First-principles data

Crystal  Symmetry  System  Theory  Result
(1 1 0)-oriented O6SnTa2 surface  C2/m, monoclinic  10.6 Å film  r²SCAN  electron affinity χ 4.3 eV
Ta4ZnC2P  P-6m2  Ge substituting for C, 1 in 8  PBEsol  substitutional energy 4.1 eV
(1 1 0)-oriented Al2SiTe surface  I-42d, tetragonal  14.7 Å film  r²SCAN  ionization potential 5.1 eV
CuIO6Sr  P312, trigonal  -  r²SCAN  unit cell dimension a 5.119 Å; c-axis lattice parameter 5.402 Å; density ρ 5.067 g cm⁻³; mean NN distance 1.965 Å; shortest interatomic contact 1.883 Å